DFT results

crystal, space group, system, theory, length of the defect's N-O bond [angstrom]
monoclinic ZrO2, P21/c, "Ca on Zr's site next to N on O's site, charge +1, at a 3-fold site of O, C1 symmetry", RPBE at r²SCAN's lattice, 1.266